crystal; symmetry; theory; mean atomic volume [Å3/atom]
AlHgAg2Sc4; C2/m, #12; PET-MAD-S 1.6 (machine-learned potential); 20.3